According to N12-SX, the tetragonal Hg4 Mg1 S1 Te4(100) surface [No. 119] (film 9.1 angstroms in thickness) has a calculated band gap of 1.26 eV.

At the r2SCAN level, orthorhombic Ir3 O8 W1 [No. 71] shows a volume of 11.0 Å³/atom.

At the HSE12 level, the (110) surface of MgTiZn2 [Fm-3m] (8.9 Å film) (remark: doubtful: it includes the strain energy of another functional's geometry) shows a surface energy of 1.25 J/m2.

At the r2SCAN level, tetragonal Ge1 Hf2 Si1 [No. 123] shows a transverse speed of sound in a polycrystal of 2.301 km/s and an elastic Debye temperature of 285.4 K.

At the HISS+SOC level, the tetragonal La1 Rh1 Sn3(100) surface [No. 107] (film 9.5 angstroms in thickness) (remark: doubtful: it includes the strain energy of another functional's geometry) shows a surface energy of 0.87 J/m2.

According to SevenNet-l3i5 (machine-learned potential), the rhombohedral Al4 Co2 Ni1(11-20) surface [No. 160] (film 5.4 angstroms in thickness) has a surface energy of 1.79 J/m2.

According to r2SCAN, cubic K2 O3 Pb2 [No. 199] has a calculated widest gap near the Fermi level of 1.990 eV and a calculated gap between filled and empty levels of 1.990 eV.

At the r2SCAN level, the tetragonal Au3 Pt1(110) surface [No. 123] (film 6.1 angstroms in thickness) shows a work function of 5.41 eV.

According to MACE-MPA-0 (machine-learned potential), a Cu-on-Nb substitution in cubic In1 Nb3 [No. 223] (1 in every 24 substituted) has a substitution energy of 0.73 eV.

According to PET-OMat-S (machine-learned potential), the tetragonal O6 V2 W1(001) surface [No. 136] (film 8.6 angstroms in thickness) has a surface energy of 1.30 J/m2.

At the HISS level, Li substituting for Zn in MgZnGa [P-6m2] (1 in 12) shows a density of states within about 0.4 eV of the Fermi level of 0.248 states/eV per atom.

According to HSE06, a thin film exposing the (010) face of Hg1 Mg1 S2 (approximately 9 Å thick, indexed in the ordered unit cell, with Cd on the outermost Hg sites) has a calculated smallest direct gap of 2.360 eV.

At the HSE06 level, the (110) surface of ScZr4In5 [P4/mmm] (8.8 Å film) shows a calculated band gap of 0.00 eV.

According to PBEsol, a Sb-on-Te substitution (4-fold site) in triclinic Ca2 Cl2 Ni1 O10 Te4 [No. 2] (1 in every 8 substituted) (remark: doubtful: the cell isn't fully relaxed) has a substitution energy of -0.37 eV.

At the HLE17 level, a Ni-on-Ru substitution in cubic Pd7 Ru1 [No. 225] (1 in every 4 substituted) shows a density of states within about 0.4 eV of the Fermi level of 1.640 states/eV per atom.

According to PBEsol, the rhombohedral Mg3 Rh4 Ti1(10-10) surface [No. 166] (film 5.0 angstroms in thickness) has a work function of 3.94 eV.